DFT results

ZrS (zirconium monosulfide) in P4/nmm, no. 129, (110)-oriented surface, ZrS-terminated, with ZrS beneath / r2SCAN meta-GGA / electron work function 2.92 eV
MgB$_{2}$S$_{4}$O$_{16}$ in C2/c, no. 15, (20$\bar{1}$)-oriented surface, terminated by 2 O, with O beneath, from the bulk band edges / r2SCAN meta-GGA / ionisation energy 10.05 eV
YInO3 in Pnma, (001) surface, ending in 2 O over O, from the bulk band edges / HSE06 hybrid DFT / ionisation energy 6.72 eV
orthorhombic perovskite SrOsO$_{3}$, (001)-oriented surface, terminated by 2 O, with O beneath / r2SCAN meta-GGA / local magnetic moment of the topmost Os atoms 0.50 μ_B